Calculated properties

formula & space group & system & functional & remark & result \\
\hline
Li2IrReO6 & R-3 & Zn substituting for Li, 12.5% Zn & DFT-PBE & doubtful & net spin moment of the cell 0.298 μB; largest spin moment on one atom 0.026 μB \\
Mo & - & Re on a lattice site, substituted fraction x = 1/32 & DFT-r2SCAN & - & substitution energy 0.02 eV \\
NiAs$_2$ & No. 225 & (311) slab, t$_{film}$ = 8.8 Å & DFT (LDA) & - & work function 4.73 eV \\
W3S5Se & Cm & Ta substituting for W (next to 5 S and 1 Se), 1 in 9 & optB88-vdW & - & substitution energy -0.89 eV \\
Ge$_3$Sn$_2$SiN$_8$ & No. 6 & - & DFT-PBE & - & shear modulus (Hill average) 57.12 GPa; Young's modulus (Hill average) 147.9 GPa; highest zone-centre vibration of the computed cell 877.2 cm⁻¹ \\
NiFe & P2/m & (001) surface, 14.4 Å film & CHGNet 0.3.0 (machine-learned potential) & - & surface energy 1.09 J/m2 \\
TaWS$_3$Se & No. 156 & Te substitutional on Se (next to 3 W), substituted fraction x = 1/6 & DFT (LDA) & - & density of states within about 0.4 eV of the Fermi level 0.343 states/eV per atom \\
SiO2 & C2 & Al substituting for Si (site 3 of 4), 12.5% Al & DFT-PBEsol & - & net spin moment of the cell 1 μB; largest spin moment on one atom 0.229 μB \\